Computed values

ordered Sc₀.₅In₀.₅N (space group I4̄2d, no. 122) was studied in GGA-PBEsol, where its compression modulus equals 141 GPa.
B2 YMg (space group Pm3̄m, no. 221) was studied in GGA-PBEsol, where its compression modulus equals 43 GPa. Measurements on it find a bulk modulus of 42 GPa (Voigt average from measured stiffnesses).
TiRhAl₂ (space group P6̄m2, no. 187) was studied in GGA-PBEsol, where its compression modulus equals 138 GPa.
Nb₃W₃Al₂ (space group R32, no. 155) was studied in PET-OMAD-S (machine-learned potential), where its compression modulus equals 192 GPa.